First-principles data

| crystal | system | method | remark | result |
|---|---|---|---|---|
| tetragonal (P42/nmc) HfO2 with Y on 6.25% of the cation sites and compensating vacancies on 1.56% of the O sites, with the dopants filling adjacent cation planes in turn, normal to the polar phase's c axis | stress-free, Hf30Y2O63 cell | DFT-LDA | the same calculation in r2SCAN+rVV10 missed its lab check | ΔE relative to the polar Pca2_1 phase 26.2 meV per formula unit |
| single Cd atom on freestanding 1H-MoSe2 monolayer with an Se divacancy formed by removing the top and bottom Se atoms of one column | - | r²SCAN+rVV10 | this method missed its lab check | binding strength at the deepest site, measured from the isolated atom (positive if bound) 0.53 eV; energy at the penetration transition state, referenced to the free atom 1.50 eV; relative energy of the deepest site (zero: Cd atom in its bulk) 0.80 eV; energy relative to bulk Cd at the transition state for passing through 2.83 eV; most favorable site energy, adatom on the perfect sheet as reference -0.28 eV; transition-state energy of through-layer migration, adatom on the pristine layer as reference 1.75 eV |